1. YSc<sub>2</sub>In<sub>2</sub>N<sub>5</sub> (Immm): DFT (PBE) (remark: doubtful) direction-averaged hole mass m<sub>h</sub> (harmonic mean) 0.479 m₀
2. SrPbTi<sub>2</sub>O<sub>6</sub> (P4mm): DFT (PBE) direction-averaged hole mass m<sub>h</sub> (harmonic mean) 0.527 m₀, G<sub>VRH</sub> 43.05 GPa, E<sub>VRH</sub> 107.9 GPa, elastic modulus C<sub>11</sub> 271.9 GPa, elastic modulus C<sub>12</sub> 71.34 GPa
3. Ga<sub>5</sub>BAs<sub>6</sub> (Pmm2): DFT (PBEsol) direction-averaged hole mass m<sub>h</sub> (harmonic mean) 0.095 m₀
4. ordered Mg<sub>0.25</sub>Zn<sub>0.75</sub>Sn<sub>0.5</sub>Si<sub>0.5</sub>N<sub>2</sub> (C2), +2.4% strain applied along the [100] axis: DFT (PBE) direction-averaged hole mass m<sub>h</sub> (harmonic mean) 1.193 m₀, ΔE vs. the undeformed cell 4.159 meV/atom, uniaxial stress (+ tensile, − compressive) 4.567 GPa
5. Li<sub>4</sub>PbSe<sub>2</sub>I<sub>2</sub> (P4/mmm): PBE+D3 direction-averaged hole mass m<sub>h</sub> (harmonic mean) 0.821 m₀, G<sub>VRH</sub> 11.31 GPa, E<sub>VRH</sub> 29.57 GPa, elastic modulus C<sub>11</sub> 41.60 GPa, elastic modulus C<sub>12</sub> 21.80 GPa
6. CdZnS2 (P3m1), +3% biaxial strain in the (11-20) plane: DFT-LDA direction-averaged hole mass m<sub>h</sub> (harmonic mean) 0.404 m₀, ΔE vs. the undeformed cell 13.90 meV/atom, average in-plane stress (tensile positive) 3.463 GPa
7. ordered Hf<sub>0.5</sub>Zr<sub>0.5</sub>SiO<sub>4</sub> (Amm2), at 1.5 GPa: rev-vdW-DF2 direction-averaged hole mass m<sub>h</sub> (harmonic mean) 1.306 m₀
8. CdGe<sub>2</sub>I<sub>6</sub> (P-3m1), (0001) in-plane biaxial strain of +3%: DFT-LDA (remark: doubtful) direction-averaged hole mass m<sub>h</sub> (harmonic mean) 0.670 m₀
9. ordered Ge<sub>0.5</sub>Si<sub>0.5</sub>CrTe<sub>3</sub> (R3): revPBE direction-averaged hole mass m<sub>h</sub> (harmonic mean) 0.777 m₀, largest on-site spin moment 2.922 μB
10. ordered Ga<sub>0.6</sub>Al<sub>0.4</sub>P (I-4m2), at the lattice parameters of Ga<sub>3</sub>Al<sub>2</sub>As<sub>5</sub>: LAK direction-averaged hole mass m<sub>h</sub> (harmonic mean) 0.268 m₀
11. ordered Si<sub>2.5</sub>Ge<sub>0.5</sub>N<sub>4</sub> (Pm), +1.2% strain applied along the [010] axis: DFT (PBEsol) direction-averaged hole mass m<sub>h</sub> (harmonic mean) 1.034 m₀, ΔE vs. the undeformed cell 2.231 meV/atom, uniaxial stress (+ tensile, − compressive) 5.488 GPa
12. TiSiC<sub>2</sub> (R3m): DFT (PBEsol) direction-averaged hole mass m<sub>h</sub> (harmonic mean) 1.396 m₀, G<sub>VRH</sub> 63.99 GPa, E<sub>VRH</sub> 172.6 GPa, elastic modulus C<sub>11</sub> 349.3 GPa, elastic modulus C<sub>12</sub> 113.6 GPa
13. KBaTiNbO<sub>6</sub> (F-43m): DFT (PBEsol) (remark: doubtful) direction-averaged hole mass m<sub>h</sub> (harmonic mean) 1.324 m₀
14. CdSiCS (P3m1), -1.5% uniaxial deformation along [0001], cell otherwise fixed: PW91 direction-averaged hole mass m<sub>h</sub> (harmonic mean) 0.510 m₀
15. ordered Mg<sub>2</sub>Sn<sub>0.5</sub>Si<sub>0.5</sub>O<sub>4</sub> (F-43m): PBE+D3(BJ) direction-averaged hole mass m<sub>h</sub> (harmonic mean) 3.122 m₀
16. Y2O3 (Pbcn): LAK (remark: doubtful) direction-averaged hole mass m<sub>h</sub> (harmonic mean) 2.001 m₀